[revPBE] BST 50/50 (space group No. 123), (100)-plane biaxial strain: -2.4%: conduction-band effective mass = 0.59 mₑ
[DFT (PBE)] Cu3K3As2 (space group No. 166), (0001) in-plane biaxial strain of +3%, no out-of-plane cell relaxation: conduction-band effective mass = 0.46 mₑ